Within r2SCAN+rVV10, SnMo₃SiN₅ (P3̄) is found to have a volume per atom of 13.0 Å³ per atom.
Ag₂Cu₂SeO₅ (P2₁) was studied in r2SCAN+rVV10, where its volume per atom equals 12.6 Å³ per atom.
Within r2SCAN+rVV10, Mn₁₂As₃PTe₆ (Cm) is found to have a volume per atom of 24.0 Å³ per atom.
Ge2TeS6 (P1) was studied in r2SCAN+rVV10, where its volume per atom equals 26.8 Å³ per atom.